Simulation summary

YPdIn2 (space group Cmcm) by r2SCAN meta-GGA → width of hyperbolic range 0.00 eV, mean interband ε2 from 800 to 2500 nm 30
YPd3Ga2 (space group P6/mmm) by r2SCAN meta-GGA → width of hyperbolic range 0.00 eV, mean interband ε2 from 800 to 2500 nm 26
Ca5Au5Zn2 (space group C2/m) by r2SCAN meta-GGA → width of hyperbolic range 0.00 eV, mean interband ε2 from 800 to 2500 nm 38
Zr6CoPt2 (space group Amm2) by r2SCAN meta-GGA → width of hyperbolic range 0.00 eV, mean interband ε2 from 800 to 2500 nm 56